1. CuAu-I-type MnPt(110) on a cubic InSb(110) substrate: r²SCAN+rVV10 with HSE06 band edges (remark: this method failed a lab check: a barrier's change between two metals on one substrate) n-type barrier height -0.24 eV, p-type barrier height 0.33 eV
2. tetragonal TiSb2(112)/hexagonal BaNiO3(10-10): r²SCAN+rVV10 (remark: this method failed a lab check: work of separation) W_sep 1.97 J/m²
3. In0.1875Al0.8125As/GaAs0.8125Sb0.1875 heterojunction grown on GaAs0.8125Sb0.1875(001): HSE06+SOC conduction band discontinuity ΔEc (positive if higher in the second layer) -0.348 eV, valence band discontinuity ΔEv (positive if higher in the first layer) -0.687 eV, calculated band gap of the first layer 1.971 eV, calculated band gap of the second layer 0.935 eV
4. Pd(001) on LaInO3(010) (orthorhombic perovskite structure): r²SCAN+rVV10 interfacial distance 1.69 angstrom